We ran r2SCAN on ordered Sc2CuGa0.5Al0.5 (R-3m) and found that its states at the Fermi level is 0.59 per eV per atom.
When the rhodium tin germanide Rh8SnGe2 (Immm) is calculated with r2SCAN, the states at the Fermi level is 0.85 per eV per atom.
We ran r2SCAN on the scandium zirconium titanium nitride ScZr2TiN4 (P2/m) and found that its states at the Fermi level is 0.35 per eV per atom.
We ran r2SCAN on NbWMo intermetallic (C2/m) and found that its states at the Fermi level is 0.46 per eV per atom.